Calculated properties

PdBr2 in R-3m by rev-vdW-DF2 -> mean density of states in a window of roughly ±0.2 eV centred on E_F 1.634 states/eV per atom, Fermi velocity averaged over the Fermi surface 2.333 10⁵ m/s
TiNiSi4 in R-3m by DFT (PBE) (remark: doubtful: it includes the strain energy of another functional's geometry) -> E_f -0.3 eV per atom
TaNbC in P3m1, neutral Ta vacancy, 27-atom cell by DFT (PBEsol) -> mean outward relaxation of the nearest neighbours around the defect 0.079 Å, maximum host-atom displacement Δr_max 0.079 Å
SnPtS2Se2 in P3m1, Sn_S^{0} (next to 3 Sn), 24-atom supercell, referenced to the pure elements by rev-vdW-DF2 -> defect formation enthalpy ΔH_f 1.6 eV
Hf2Ta3 in C2/m, (001) surface, film 8.7 angstroms in thickness by DFT-LDA -> electron work function 3.8 eV
rock-salt HfC in Fm-3m by DFT (PBE) -> volume 13 Å3/atom
SbFeO3 in R3m, V_Sb^{0}, 30-atom supercell, referenced to the pure elements by DFT-LDA (remark: doubtful: it includes the strain energy of another functional's geometry) -> defect formation enthalpy ΔH_f 4.3 eV
Lu2Pd2In in P4/mbm, (100) surface, film 3.8 angstroms in thickness by optB88-vdW (remark: doubtful: it includes the strain energy of another functional's geometry) -> surface energy per unit area 1.5 J/m2
Li2Sb2Se3S in P1, neutral Li-on-S antisite, 32-atom cell by DFT (PBEsol) -> mean outward relaxation of the nearest neighbours around the defect 0.181 Å, maximum host-atom displacement Δr_max 1.187 Å
Li2AgBr3 in C2/m by PBE+D3 -> volume 22 Å3/atom
Co2TiSnO6 in R3 by r²SCAN+rVV10 (remark: doubtful: it includes the strain energy of another functional's geometry) -> ΔH_mix relative to CoTiO3 (R-3) and CoSnO3 (R-3) 25.94 meV atom⁻¹
MnVP2 in Pmn2_1, (010) surface, film 10.6 angstroms in thickness by DFT (PBE) (remark: doubtful: it includes the strain energy of another functional's geometry) -> surface energy per unit area 2.4 J/m2
AuCuSn2, (10-10) film, about 7 Å thick, with Bi for the outermost Sn by DFT (PBE) -> electron work function 4.2 eV
Ti2N2O in Cmc2_1, (010) surface, film 12.0 angstroms in thickness by DFT-LDA (remark: doubtful: it includes the strain energy of another functional's geometry) -> surface energy per unit area 1.6 J/m2
Hg2ZnTe3 in Imm2 by PET-OMat-S (machine-learned potential) -> G_VRH 15.89 GPa, VRH Young's modulus 41.38 GPa, ν_H 0.302, longitudinal acoustic velocity (polycrystalline average) 2.859 km/s, polycrystalline shear wave velocity 1.522 km/s, Debye temperature (elastic) 155.9 K
zinc-blende ZnTe, (110) surface, film 10.6 angstroms in thickness by DFT-LDA -> theoretical electronic band gap 1.7 eV [measured: bulk ZnTe (sphalerite, F-43m): band gap = 2.25 eV (at Γ)]
ordered Al0.5Ga0.5P in P-4m2 by DFT-LDA -> polycrystalline shear wave velocity 3.912 km/s, Debye temperature (elastic) 476.6 K
scotlandite (PbSO3), (010) surface, film 8.0 angstroms in thickness by r2SCAN meta-GGA -> E_vac − E_CBM 3.3 eV
MgCd4STe4 in Cm by r2SCAN meta-GGA -> CBM effective mass 0.13 m0
ordered AlSe0.5S0.5 in P3m1 by r²SCAN+D3(BJ) (remark: doubtful: it includes the strain energy of another functional's geometry) -> E_f -0.9 eV per atom
Ti, (001)-oriented film, about 12 Å thick, with silver in place of the outermost titanium by DFT (PBE) -> mean density of states in a window of roughly ±0.2 eV centred on E_F 1.159 states/eV per atom
Ga3P2As in P3m1, (11-20) surface, film 3.9 angstroms in thickness by HSE06@PBE -> theoretical direct gap E_g,dir 2.681 eV
CoCuAl2 in P4/mmm, neutral Al-on-Cu antisite, 32-atom cell, from the pure elements by DFT-LDA (remark: doubtful: it includes the strain energy of another functional's geometry) -> defect formation enthalpy ΔH_f 0.6 eV
TiMoN2 in P-6 by r2SCAN meta-GGA -> length of lattice vector a 5.077 Å, c-axis length 5.664 Å